Calculated properties

We ran HISS on a substitutional nitrogen impurity (N_O) in an amorphous oxide of In and Ga in the atomic ratio 3:1 (site: O, original bonds: O–Ga 1.84 Å, O–Ga 1.88 Å, O–In 2.18 Å) (remark: a learned potential made the glass; not checked against measurements, and a related check on crystals missed; a single hole may be bound too weakly; one site in one model) and found that its effective correlation energy U is 0.25 eV.

When sodium at an interstitial site (Na<sub>i</sub>) in diamond cubic Si (+1 charge state, excluding phonon scattering by free carriers) is calculated with HSE06 (partly with r2SCAN force constants) + T-matrix and Boltzmann transport (remark: the same calculation in r2SCAN missed its lab check on dopants that give free carriers), the defect concentration for a 10% reduction in lattice thermal conductivity at 300 K is 1.8e+19 cm^-3 and the defect concentration for a 50% reduction in lattice thermal conductivity at 300 K is 3.4e+20 cm^-3.

We ran RPBE//rev-vdW-DF2 on SiH<sub>2</sub>OCH(CH<sub>3</sub>)<sub>2</sub>(a) → SiHOCH(CH<sub>3</sub>)<sub>2</sub>(a) + H(a) on the Si-terminated (111) face of TiSi<sub>2</sub>, Strukturbericht C54 (remark: not checked against measurements) and found that its energy change of the surface reaction, each species adsorbed on its own is -0.13 eV.

When a surface O atom (bonded to 3 Mo, and to Hf of the adsorbate; 0.1 Å above the adsorbate-free surface's top heavy atom; one of 2 alike) beside intact adsorbed HfF4 on O-covered Mo(110) (0.50 ML, threefold sites, 2×1) (coverage 0.89 × 10¹⁴ cm⁻²) is calculated with r2SCAN on r2SCAN+rVV10 geometries, the ground-state QTAIM charge of O is -1.19 e and the Bader charge on core-ionised O, counting the hole's positive charge is -0.80 e.

When MeCHO adsorbed on bare Ru(0001) (coverage 0.99 × 10¹⁴ cm⁻², molecular state) is calculated with r2SCAN+rVV10 (remark: this method missed its lab check; at best metastable, as a reacted form is lower in r2SCAN+rVV10), the ΔE<sub>ads</sub> (negative means binding) is -1.44 eV.

When pyridine adsorbed on bare NiAl(110) (coverage 1.08 × 10¹⁴ cm⁻², molecular state) is calculated with vdW-DF2 (remark: the same calculation in r2SCAN+rVV10 missed its lab check), the ΔE<sub>ads</sub> (negative means binding) is -0.79 eV.

When the etch step COF2(g) → COF (on 1 O and 1 Ti) + F (on 1 Ti) (COF2 breaking its C-F bond) on bare (101) surface of anatase TiO<sub>2</sub> (lateral cell size: 1.16 nm²) is calculated with r2SCAN+rVV10 (remark: the saddle covers only a later part of the step), the dipole change Δμ per cell along the outward surface normal (TS minus starting surface) is -0.29 e Å.

When the Xe–Cs pair (neutral atoms, isolated) (CM-frame energies, classical scattering off the repulsive wall of the lowest electronic state found) is calculated with scalar-relativistic Hartree-Fock (remark: not checked against measurements), the elastic momentum-transfer cross section Q<sub>m</sub> at 100 eV is 7.35 Å², the elastic momentum-transfer cross section Q<sub>m</sub> at 300 eV is 4.27 Å², the elastic momentum-transfer cross section Q<sub>m</sub> at 1000 eV is 2.25 Å² and the elastic momentum-transfer cross section Q<sub>m</sub> at 3000 eV is 1.17 Å².